| formula | space group | case | functional | remark | highest Γ-point phonon frequency [cm⁻¹] |
|---|---|---|---|---|---|
| AlNi2 | Cmc21, orthorhombic | under an applied pressure of 5 GPa | EAM (force field) | without LO-TO splitting | 401 |
| Zn5HgSe2Te4 | P3m1, trigonal | - | Stillinger-Weber (force field) | without LO-TO splitting | 304 |
| Ta2AlLuO8 | Imm2, orthorhombic | - | GGA-PBEsol | without LO-TO splitting | 849 |
| Ag3AsS2Te2 | C2, monoclinic | - | r²SCAN | without LO-TO splitting | 347 |